[GGA-PBEsol] MAX-phase Mo₂GaC, ε_biaxial = +1.2%, strain plane (0001) in the ordered-cell basis: density of states N(E) averaged over approximately EF ± 0.4 eV = 0.580 states/eV per atom
[GGA-PBEsol] HfMoPb2S4 (P-6m2), neutral Mo vacancy, 32-atom cell: density of states N(E) averaged over approximately EF ± 0.4 eV = 0.521 states/eV per atom
[r2SCAN+SOC] Ta₂SiGe (Imm2), neutral V_Ge center, 32 atoms per supercell: density of states N(E) averaged over approximately EF ± 0.4 eV = 0.447 states/eV per atom
[GGA-PBE] vanadium tungsten silicide VW₃Si₈ (Immm): density of states N(E) averaged over approximately EF ± 0.4 eV = 0.250 states/eV per atom
[r²SCAN] rock-salt lanthanum monotelluride, I_Te center, 1 of 16 replaced: density of states N(E) averaged over approximately EF ± 0.4 eV = 0.688 states/eV per atom
[r²SCAN] HfZrSe₃Te (P3m1), neutral V_Hf center, 24 atoms per supercell: density of states N(E) averaged over approximately EF ± 0.4 eV = 0.195 states/eV per atom
[r²SCAN] TaNbWCo9 (R3m): density of states N(E) averaged over approximately EF ± 0.4 eV = 0.828 states/eV per atom
[DFT-LDA] MgInAl2Si2 (Pmn21), Ge substituting for Si (next to 4 Al, 2 In and 3 Mg), 1 in 8: density of states N(E) averaged over approximately EF ± 0.4 eV = 0.340 states/eV per atom